Benchmark for BrF5 (Cmc21)

Density
- calculated, r2SCAN+D3(BJ): 3.266 g/cm³
- calculated, HSE06+D3: 3.02 g/cm³
- calculated, r2SCAN+rVV10: 3.39 g/cm³
- lab: 3.09 g/cm³ (212 K)